When Cs3Rb3Au4I2 [C2/m] is calculated with r2SCAN+D3(BJ)-ATM+SOC, the energy of mixing from Cs3Au2I and Rb3Au2I in the Immm structure is 3.115 meV/atom.

We ran rVV10 on ordered HfS₁.₅Se₀.₅ [C2/m, No. 12] and found that its bulk modulus is 36 GPa.